Simulation summary

compound  space group  method  remark  result
FeBi3O7  C2221  DFT-PBEsol  not the ground state  DOS near E$_F$ (about ±0.4 eV) 0.318 states/eV per atom; spin polarization near the Fermi level 5.38 %; largest local magnetic moment (spin contribution) 2.119 μ_B
Nb$_7$Ni  No. 166  HSEsol  -  DOS near E$_F$ (about ±0.4 eV) 0.769 states/eV per atom